We ran HSE06 on r2SCAN+rVV10 geometries on ZrO$_{2}$ in the tetragonal P42/nmc phase with 6.25% silicon and 6.25% titanium substitution on the cation sublattice (zero stress, one Zr$_{28}$Si$_{2}$Ti$_{2}$O$_{64}$ special quasirandom structure (SQS)) (remark: the same calculation in r2SCAN+rVV10 missed its lab check; the monoclinic phase is strongly distorted) and found that its ΔE vs. monoclinic (P2_1/c) is 16.1 meV per formula unit.